LDA+U gives Co3CuO (Pm-3m) a total magnetic moment per atom of 0.82 μ_B/atom.
GGA-PBEsol predicts that Co2PtNi6 (#12) has a total magnetic moment per atom of 0.85 μ_B/atom.
BEEF-vdW predicts that the (10-10) surface of GdPdSb (P63mc) (15.8 Å film) has a total magnetic moment per atom of 2.33 μ_B/atom.
HSEsol gives MnAs2F12 (#2) a total magnetic moment per atom of 0.33 μ_B/atom.